DFT-PBEsol run on tetragonal Bi2O2Se (bismuth oxyselenide) in #139 finished: elastic constant C33 = 126.2 GPa, elastic constant C44 = 19.12 GPa
PET-MAD-S 1.6 (machine-learned potential) run on beta-trisilicon tetranitride in #176 finished: lowest optical phonon at the zone centre (negative if imaginary) = 176.8 cm⁻¹
LAK run on tetragonal BaCrSb2 in #139, P = 2 GPa finished: calculated band gap = 0.0 eV
DFT (LDA) run on orthorhombic Sn2GeSiO8 in #65, ε_[010] = -3%, uniaxial finished: mean electron effective mass = 0.24 m_e
DFT (r2SCAN) run on MgCNi3 in Pm-3m finished: volume = 11 Å³/atom
AM05 run on CdZnTe2 in R3m, -0.75% biaxial strain in the (0001) plane finished: volume = 31 Å³/atom
WC run on InGaAl2N4 in P3m1 finished: hole mass (harmonic mean over directions) = 0.609 m_e
DFT-PBEsol run on trigonal In3GaAl2Sb6 in #156 finished: volume = 32 Å³/atom
DFT-PBEsol run on NdCd in Pm-3m, +1% biaxial strain in the (110) plane finished: volume = 28 Å³/atom
PBE+D3(BJ) run on trigonal Al2PSb in #156, keeping the Ga2PSb lattice finished: calculated smallest direct gap = 0.316 eV
RPBE run on trigonal HgMgSe2 in #156, P3m1 ordered phase, 25% dissimilar pairs (remark: doubtful: it includes the strain energy of another functional's geometry) finished: formation energy = -0.6 eV/atom
GW (G₀W₀@PBE) run on A-lanthanum(III) oxide, +3% biaxial strain parallel to (0001) finished: calculated smallest direct gap = 5.219 eV; vs measured: La2O3 (C-form, Ia-3): optical gap = 5.6 eV (film, onset of strong absorption, UV absorption edge)